DFT results

crystal	system	theory	remark	result
pristine surface of amorphous InGaZnO4	C atom (in C5H5; bonded to H and 2 C, and to In of the surface) of reacted MgCp2 (split into C5H5Mg (on O and Zn) and C5H5 (on In)), areal coverage of 0.86 per square nanometer	r2SCAN on r2SCAN+rVV10 geometries	one small patch, and a learned potential made the glass; other products may be lower	net Bader charge of the carbon atom in the ground state -0.30 e; atoms-in-molecules (AIM) charge on C with the core vacancy present and its charge counted -1.27 e; number of electrons gained by the adsorbate on core-hole formation from Bader analysis, which overestimates the charge transfer 0.41
Ru(0001)-p(2×2)-O (θ = 1/4, hcp sites)	C atom (bonded to 3 H and C; one of 2 alike) of intact adsorbed 3-hexyne, areal coverage of 0.99 per square nanometer	r2SCAN on r2SCAN+rVV10 geometries	-	net Bader charge of the carbon atom in the ground state -0.01 e; atoms-in-molecules (AIM) charge on C with the core vacancy present and its charge counted -1.11 e; number of electrons gained by the adsorbate on core-hole formation from Bader analysis, which overestimates the charge transfer 0.51
bare cubic TaN(100), distorted	C atom (bonded to H, 2 C and Hf; one of 5 alike) of intact adsorbed HfCp(NMe2)3, coverage 0.65 per nm²	r2SCAN on r2SCAN+rVV10 geometries	the thin slab distorts; the surface is metastable, as it has a lower form; a bond of the surface opens	net Bader charge of the carbon atom in the ground state -0.11 e
hydroxylated α-Al2O3(0001), with 15.3 bridging OH per nm²	C atom (in C9H21O3Ti; bonded to H, O and 2 C; one of 3 alike) of the adsorbed product of the step O-H* + Ti(OiPr)4 → O-Ti(OiPr)3* + iPrOH, coverage 0.73 per nm²	r2SCAN on r2SCAN+rVV10 geometries	the product may have lower forms	net Bader charge of the carbon atom in the ground state 0.58 e; atoms-in-molecules (AIM) charge on C with the core vacancy present and its charge counted -0.53 e; number of electrons gained by the adsorbate on core-hole formation from Bader analysis, which overestimates the charge transfer 0.15; spread of the C 1s initial-state shifts across like atoms (highest minus lowest) 0.11 eV
clean NiAl(110)	C atom (bonded to 2 H and 2 C) of intact adsorbed EtCOOH, areal coverage of 1.08 per square nanometer	r2SCAN on r2SCAN+rVV10 geometries	the hole is probably overscreened in this small cell; a charge-transfer final state, so the main line may lie higher	atoms-in-molecules (AIM) charge on C with the core vacancy present and its charge counted -1.05 e; number of electrons gained by the adsorbate on core-hole formation from Bader analysis, which overestimates the charge transfer 0.59
uncovered (111) face of iridium	C atom (in C4H10NSi; bonded to 2 H, N and C; one of 2 alike) of reacted SiH3(NEt2) (split into C4H10NSi (on Ir) and 3 × H (on Ir)), areal coverage of 0.98 per square nanometer	r2SCAN on r2SCAN+rVV10 geometries	other products may be lower; the hole is probably overscreened in this small cell; a charge-transfer final state, so the main line may lie higher	atoms-in-molecules (AIM) charge on C with the core vacancy present and its charge counted -0.73 e; number of electrons gained by the adsorbate on core-hole formation from Bader analysis, which overestimates the charge transfer 0.51
β-Si3N4(0001) (6.0 NH2/nm², 6.0 NH/nm²)	C atom (in C4H12HfN2; bonded to 3 H and N; one of 4 alike) of the adsorbed product of the step N-H* + N-Hf(NMe2)3* → (N)2Hf(NMe2)2* + HNMe2 (earlier: Hf(NMe2)4 binds at N-H and loses NMe2 as HNMe2), areal coverage of 0.67 per square nanometer	r2SCAN on r2SCAN+rVV10 geometries	the product may have lower forms	net Bader charge of the carbon atom in the ground state 0.39 e; atoms-in-molecules (AIM) charge on C with the core vacancy present and its charge counted -0.76 e; number of electrons gained by the adsorbate on core-hole formation from Bader analysis, which overestimates the charge transfer 0.15; spread of the C 1s initial-state shifts across like atoms (highest minus lowest) 0.29 eV
bare Si(100) in the p(2×2) buckled-dimer reconstruction	C atom (in C4H13N2Si; bonded to 3 H and N; C-N 1.45 Å) of reacted SiH(NMe2)3 (split into C4H13N2Si (on Si) and C2H6N (on Si)), areal coverage of 0.85 per square nanometer	r2SCAN on r2SCAN+rVV10 geometries	other products may be lower	net Bader charge of the carbon atom in the ground state 0.34 e; atoms-in-molecules (AIM) charge on C with the core vacancy present and its charge counted -0.76 e; number of electrons gained by the adsorbate on core-hole formation from Bader analysis, which overestimates the charge transfer 0.25
dried amorphous SiO2 substrate with exposed, strained silicon sites and 1.4 × 10¹⁴ free OH groups per cm²	C atom (in C4H8O; bonded to 2 H and 2 C; one of 2 alike) of reacted butanal (inserted into a surface Si-O bond), areal coverage of 0.69 per square nanometer	r2SCAN on r2SCAN+rVV10 geometries	one small patch, and a learned potential made the glass; the surface is metastable, as it has a lower form; other products may be lower	net Bader charge of the carbon atom in the ground state 0.03 e; atoms-in-molecules (AIM) charge on C with the core vacancy present and its charge counted -1.06 e; number of electrons gained by the adsorbate on core-hole formation from Bader analysis, which overestimates the charge transfer 0.09; spread of the C 1s initial-state shifts across like atoms (highest minus lowest) 0.11 eV
uncovered (110) face of molybdenum	C atom (bonded to 3 H and C; C-C 1.51 Å) of intact adsorbed acetone, areal coverage of 0.89 per square nanometer	r2SCAN on r2SCAN+rVV10 geometries	-	net Bader charge of the carbon atom in the ground state 0.02 e; atoms-in-molecules (AIM) charge on C with the core vacancy present and its charge counted -1.12 e; number of electrons gained by the adsorbate on core-hole formation from Bader analysis, which overestimates the charge transfer 0.49
4H-silicon carbide	vacancy–As complex (VC–AsSi), 4H polytype, charge +1, on the C site with 4 Si at 1.88 to 1.90 Å and the Si site with 4 C at 1.89 to 1.90 Å, atom: C with 3 Si at 1.86 to 1.88 Å and 1 As at 1.97 Å, 2.0 Å from the defect	r²SCAN	the vacancy's electrons may be shared out unevenly	net Bader charge on C in the ground state -2.30 e; change in C Bader charge relative to the perfect crystal 0.43 e
bare W(110)	C atom (in C3H7Si; bonded to 2 H, C and Si) of reacted Si(nPr)Cl3 (split into C3H7Si (on W) and 3 × Cl (on W)), coverage 0.88 per nm²	r2SCAN on r2SCAN+rVV10 geometries	other products may be lower	net Bader charge of the carbon atom in the ground state -0.70 e; atoms-in-molecules (AIM) charge on C with the core vacancy present and its charge counted -1.34 e; number of electrons gained by the adsorbate on core-hole formation from Bader analysis, which overestimates the charge transfer 0.84
amorphous HfO2 bearing 6.7 OH groups per square nanometer	C atom (bonded to 3 H and Al; 0.2 Å below the adsorbate-free surface's top heavy atom) of intact adsorbed AlMe2(OiPr), areal coverage of 0.84 per square nanometer	r2SCAN on r2SCAN+rVV10 geometries	one small patch, and a learned potential made the glass	net Bader charge of the carbon atom in the ground state -0.73 e; atoms-in-molecules (AIM) charge on C with the core vacancy present and its charge counted -1.34 e; number of electrons gained by the adsorbate on core-hole formation from Bader analysis, which overestimates the charge transfer 0.11
gaseous tricarbonyl(1,3-cyclohexadiene)ruthenium (Ru(chd)(CO)3)	C atom (bonded to O and Ru; one of 3 alike), isolated gas-phase molecule	r2SCAN on r2SCAN+rVV10 geometries	-	net Bader charge of the carbon atom in the ground state 0.98 e; atoms-in-molecules (AIM) charge on C with the core vacancy present and its charge counted 0.43 e
clean TiN(100)	C atom (bonded to 2 O and C, and to N of the surface) of intact adsorbed tBuCOOH, areal coverage of 0.86 per square nanometer	r2SCAN on r2SCAN+rVV10 geometries	at best metastable, as a reacted form is lower	net Bader charge of the carbon atom in the ground state 1.30 e
bare CoSi2(111), ending in a Si-Co-Si trilayer	C atom (bonded to 3 H and C) of intact adsorbed BuSH, coverage 0.91 per nm²	r2SCAN on r2SCAN+rVV10 geometries	-	net Bader charge of the carbon atom in the ground state 0.01 e
an extra C atom in amorphous W2N	in one cell, at the most stable site, with nearby atoms W 2.04, W 2.05, W 2.17, W 2.21, W 2.22, W 2.42 Å away	r²SCAN	a learned potential made the glass	partial charge on carbon from Bader analysis -1.50 e; approximate partial volume of C 4.8 Å³; maximum host-atom displacement (W atom) 0.27 Å
gaseous methylgallium (GaMe)	C atom (bonded to 3 H and Ga), isolated molecule	r2SCAN on r2SCAN+rVV10 geometries	-	net Bader charge of the carbon atom in the ground state -0.49 e; atoms-in-molecules (AIM) charge on C with the core vacancy present and its charge counted -1.25 e
clean AlN(10-10)	C atom (bonded to 3 H and C; one of 2 alike) of intact adsorbed iPrOH, areal coverage of 1.08 per square nanometer	r2SCAN on r2SCAN+rVV10 geometries	at best metastable, as a reacted form is lower	net Bader charge of the carbon atom in the ground state 0.04 e; atoms-in-molecules (AIM) charge on C with the core vacancy present and its charge counted -1.13 e; number of electrons gained by the adsorbate on core-hole formation from Bader analysis, which overestimates the charge transfer 0.12; spread of the C 1s initial-state shifts across like atoms (highest minus lowest) 0.22 eV
uncovered (111) face of rhodium	C atom (in C2H5; bonded to 3 H and C) of the adsorbed product of the step ZnEt2 → ZnEt* + Et*, areal coverage of 1.01 per square nanometer	r2SCAN on r2SCAN+rVV10 geometries	the product may have lower forms	net Bader charge of the carbon atom in the ground state -0.03 e; atoms-in-molecules (AIM) charge on C with the core vacancy present and its charge counted -1.12 e; number of electrons gained by the adsorbate on core-hole formation from Bader analysis, which overestimates the charge transfer 0.53
clean (001) face of TiSi2 in the C54 structure	C atom (bonded to H and 2 C, and to Ti of the surface; one of 3 alike) of intact adsorbed Pt(MeCp)Me3, areal coverage of 0.64 per square nanometer	r2SCAN on r2SCAN+rVV10 geometries	the thin slab distorts; the surface is metastable, as it has a lower form; partly dissociated, with a bond stretched by over 18%; at best metastable, as a reacted form is lower	net Bader charge of the carbon atom in the ground state -0.20 e; atoms-in-molecules (AIM) charge on C with the core vacancy present and its charge counted -1.30 e; number of electrons gained by the adsorbate on core-hole formation from Bader analysis, which overestimates the charge transfer 0.79; spread of the C 1s initial-state shifts across like atoms (highest minus lowest) 0.22 eV
germanium (Ge)	O–C complex (O_i–C_Ge), at the measured lattice, charge 0, atom: C with 4 Ge at 2.05 to 2.11 Å, part of the defect	r²SCAN	-	net Bader charge on C in the ground state -1.18 e